Simulation summary

Task: estimate the result of a mean-field microkinetic model on RPBE//rev-vdW-DF2 (worse than guessing on published processes) for thermal ALD of Ir on Ir(100) from Ir(EtCp)(cod), then O2, then H2 (doses: 10 Pa for 2 s then 100 Pa for 10 s then 100 Pa for 10 s, with 5 s purges, cod: 1,5-cyclooctadiene) (remark: this model missed its lab check; the model has no sink for the precursor's carbon, so any that stays limits growth; etching; that may be false, as this functional puts deposition too far uphill; etching may be this functional's error).
Answer: net areal density of Ir atoms added per cycle at 100 °C -20000 atoms/nm², net areal density of Ir atoms added per cycle at 200 °C -1.2e+07 atoms/nm², net areal density of Ir atoms added per cycle at 300 °C -8.8e+06 atoms/nm² and net areal density of Ir atoms added per cycle at 400 °C -6.5e+06 atoms/nm²